DFT results

Au6RhZr2(010) surface (space group C2/m), 3.8 Å thick layer / r2SCAN+SOC / WF: 4.75 eV
AgCu2Pd6V3 (space group Cmmm) / DFT (PBEsol) / density of states N(E) averaged over approximately E_F ± 0.4 eV: 0.857 states/eV per atom / mixing energy relative to VPd2Ag and VPd2Cu in the P4/mmm structure: 14.24 meV/atom